Calculated properties

HSE12s gives a neutral native rhodium interstitial in tetragonal Ca$_{2}$RuRh$_{3}$Si$_{4}$ (P$\bar{4}$m2) (periodic cell with 30 atoms) a N(E) within ~0.4 eV of E$_{F}$ of 0.299 states/eV per atom. HISS gives antimony incorporated on the phosphorus sublattice in hexagonal Ga$_{2}$AlN$_{2}$P (P6$_{3}$mc) (substituted fraction x = 1/6) a N(E) within ~0.4 eV of E$_{F}$ of 0.029 states/eV per atom. DFT-r2SCAN predicts that gallium incorporated on the germanium sublattice in rhombohedral Y$_{2}$Rh$_{3}$Ge (R$\bar{3}$m) (substituted fraction x = 1/4) has a N(E) within ~0.4 eV of E$_{F}$ of 0.512 states/eV per atom. optB88-vdW predicts that a neutral Al interstitial in LaRuPd2Al4 (R-3m) (32-atom cell) has a N(E) within ~0.4 eV of E$_{F}$ of 0.426 states/eV per atom. DFT-HSE06 gives beryllium incorporated on the chromium sublattice in MoSi2-type Cr$_{2}$Al (substituted fraction x = 1/18) a N(E) within ~0.4 eV of E$_{F}$ of 0.424 states/eV per atom. DFT (LDA) predicts that cubic Pd$_{3}$In (Pm$\bar{3}$m) has a N(E) within ~0.4 eV of E$_{F}$ of 0.739 states/eV per atom. r²SCAN+SOC predicts that trigonal TiPd$_{7}$Cu$_{4}$ (P$\bar{3}$m1) has a N(E) within ~0.4 eV of E$_{F}$ of 0.589 states/eV per atom. r²SCAN-L predicts that a neutral niobium-on-chromium antisite in rhombohedral Nb$_{2}$Cr$_{3}$Al (R$\bar{3}$m) (periodic cell with 24 atoms) has a N(E) within ~0.4 eV of E$_{F}$ of 0.656 states/eV per atom. OFR2 gives hexagonal HfMn$_{2}$ (P6$_{3}$/mmc) a N(E) within ~0.4 eV of E$_{F}$ of 1.036 states/eV per atom, a spin polarization near the Fermi level of 26.29 % and a largest on-site spin moment of 1.393 μB. BEEF-vdW gives Fe substituting for Co in TaNbRu5Co (P4/mmm) (1 in 4) a N(E) within ~0.4 eV of E$_{F}$ of 1.107 states/eV per atom, a spin polarization near the Fermi level of 0.61 % and a largest on-site spin moment of 1.905 μB. HSEsol gives a neutral silicon-on-gallium antisite in hexagonal BaCaGa$_{2}$Si$_{2}$ (P6$_{3}$/mmc) (periodic cell with 36 atoms) a N(E) within ~0.4 eV of E$_{F}$ of 0.309 states/eV per atom. DFT (LDA) gives Co3Al (I4/mmm) a N(E) within ~0.4 eV of E$_{F}$ of 1.312 states/eV per atom, a spin polarization near the Fermi level of -64.50 % and a largest on-site spin moment of 1.549 μB. vdW-DF-cx gives Au5Ga2Pb2 (C2/m) a N(E) within ~0.4 eV of E$_{F}$ of 0.346 states/eV per atom. DFT-HSE06 predicts that niobium incorporated on the hafnium sublattice in hexagonal La$_{3}$HfBi$_{5}$ (P6$_{3}$/mcm) (substituted fraction x = 1/4) (remark: doubtful) has a N(E) within ~0.4 eV of E$_{F}$ of 0.240 states/eV per atom. DFT-PBEsol predicts that hexagonal Ta$_{2}$CoAl$_{3}$ (P6$_{3}$/mmc) has a N(E) within ~0.4 eV of E$_{F}$ of 0.684 states/eV per atom, a Hill-averaged shear modulus G$_{H}$ of 119.5 GPa, a modulus of elasticity (Hill average) of 294.5 GPa, an elastic stiffness constant C$_{11}$ of 333.2 GPa, an elastic stiffness constant C$_{12}$ of 92.13 GPa and an elastic stiffness constant C$_{13}$ of 116.6 GPa. r²SCAN+SOC gives trigonal HfIr$_{3}$B$_{4}$ (P$\bar{3}$) a N(E) within ~0.4 eV of E$_{F}$ of 0.253 states/eV per atom.